First-principles data

DD-RSH-CAM predicts that the point defect V(S) in InAsS4 (I-4) has a transition level above valence band (-1/-2) of 3.02 eV and a transition level below conduction band (-1/-2) of 0.55 eV.
r²SCAN with HSE06 band edges gives the point defect Mg(Sn) in SnMg2S4 (Pnma) (remark: further charges may be stable) a transition level above valence band (+3/+2) of 0.06 eV, a transition level below conduction band (+3/+2) of 3.19 eV, a transition level above valence band (+2/-1) of 1.07 eV, a transition level below conduction band (+2/-1) of 2.17 eV, a transition level above valence band (-1/-2) of 1.37 eV and a transition level below conduction band (-1/-2) of 1.87 eV.
PBE0 predicts that the (W(In)–H(i)) defect complex in indium gallium zinc oxide (P2/m) (ordered arrangement of the alloy atoms) (remark: W_In–H_i(+4) may not be converged) has a transition level above valence band (+4/+3) of 2.12 eV.
DFT-HSE06 predicts that the point defect As(Ga) in Al2Ga2As2O9 (Pbam) (remark: further charges may be stable) has a transition level above valence band (+2/0) of 2.01 eV, a transition level below conduction band (+2/0) of 2.98 eV, a transition level above valence band (0/-1) of 4.17 eV, a transition level below conduction band (0/-1) of 0.83 eV, a transition level above valence band (-1/-4) of 4.42 eV and a transition level below conduction band (-1/-4) of 0.57 eV.
DFT-HSE06 gives the point defect V(O) in Na3SbO3 (I-43m) (remark: further charges may be stable) a transition level above valence band (+2/+1) of 0.54 eV, a transition level below conduction band (+2/+1) of 3.54 eV, a transition level above valence band (+1/0) of 1.85 eV and a transition level below conduction band (+1/0) of 2.23 eV.
r²SCAN with HSE06 band edges predicts that F on O's site in β-Y2Si2O7 (C2/m) (site 4i at 0.38 0 0.71) has a transition level above valence band (+1/-1) of 5.35 eV and a transition level below conduction band (+1/-1) of 1.25 eV.
DFT-HSE06 gives the point defect Al(Mg) in ZnMg5O6 (C2/m) (2a site at (0, 0, 0)) a transition level above valence band (+1/0) of 5.46 eV and a transition level below conduction band (+1/0) of 0.04 eV.
r²SCAN with HSE06 band edges predicts that the point defect Zr(La) in LaBa2SbO6 (R-3) (remark: further charges may be stable) has a transition level above valence band (+1/-1) of 4.33 eV, a transition level below conduction band (+1/-1) of 1.53 eV, a transition level above valence band (-1/-3) of 4.38 eV and a transition level below conduction band (-1/-3) of 1.48 eV.